Simulation summary

triclinic CuNiHfO$_{4}$ (space group P$\bar{1}$) | r2SCAN+U | density 8.24 g/cm^3 | ΔE vs. competing phases 70 meV atom⁻¹
triclinic Cu$_{3}$Si$_{3}$B$_{2}$ (space group P1), nonmagnetic calculation | r2SCAN | density 4.80 g/cm^3 | cohesive energy E$_{c}$ 4.70 eV/atom | total density of states (TDOS) at E$_{F}$ 0.141 per eV per atom
orthorhombic ZrSi$_{3}$ (space group Cmcm), nonmagnetic calculation | r2SCAN | density 4.29 g/cm^3 | cohesive energy E$_{c}$ 5.22 eV/atom | total density of states (TDOS) at E$_{F}$ 0.412 per eV per atom
Ba2Y2S5 (space group P21/m) | r2SCAN | density 4.08 g/cm^3 | ΔE vs. competing phases 52 meV atom⁻¹ | cohesive energy E$_{c}$ 5.43 eV/atom
hexagonal Y$_{2}$In$_{3}$N$_{5}$ (space group P6$_{3}$/mmc) | r2SCAN | density 7.28 g/cm^3 | ΔE vs. competing phases 145 meV atom⁻¹ | cohesive energy E$_{c}$ 4.64 eV/atom
monoclinic LaAsSe (space group C2/m) | r2SCAN+rVV10 | density 6.30 g/cm^3 | cohesive energy E$_{c}$ 5.14 eV/atom
monoclinic La$_{3}$Si$_{3}$Sb (space group P2/m) | r2SCAN | density 5.25 g/cm^3 | ΔE vs. competing phases 90 meV atom⁻¹ | cohesive energy E$_{c}$ 4.95 eV/atom | total density of states (TDOS) at E$_{F}$ 0.40 per eV per atom
ZnB4Sb3 (space group #63) | r2SCAN+rVV10 | density 6.00 g/cm^3 | ΔE vs. competing phases 280 meV atom⁻¹ | cohesive energy E$_{c}$ 4.15 eV/atom | total density of states (TDOS) at E$_{F}$ 0.30 per eV per atom
rhombohedral MgMnF$_{6}$ (space group R$\bar{3}$) | r2SCAN | density 3.42 g/cm^3 | ΔE vs. competing phases -81 meV atom⁻¹ | cohesive energy E$_{c}$ 4.40 eV/atom; vs experiment: density 3.39 g/cm³ (LiSbF6 type, X-ray density)
hexagonal BaTa$_{3}$Zn$_{5}$ (space group P6/mmm) | r2SCAN | density 8.85 g/cm^3 | ΔE vs. competing phases 121 meV atom⁻¹ | cohesive energy E$_{c}$ 3.75 eV/atom | total density of states (TDOS) at E$_{F}$ 0.66 per eV per atom
orthorhombic Cu$_{3}$AsP (space group Cmcm) | r2SCAN+rVV10 | density 6.55 g/cm^3 | ΔE vs. competing phases 71 meV atom⁻¹ | cohesive energy E$_{c}$ 3.80 eV/atom | total density of states (TDOS) at E$_{F}$ 0.37 per eV per atom
rhombohedral SrMnZr$_{2}$O$_{6}$ (space group R3) | r2SCAN+U | density 5.29 g/cm^3 | ΔE vs. competing phases 64 meV atom⁻¹